Q: What does optB88-vdW give for Ca substituting for Li (site 1 of 2) in hexagonal LiO (space group P63/mmc) (1 in 36) (remark: doubtful: it includes the strain energy of another functional's geometry)?
A: The substitution energy is -0.52 eV.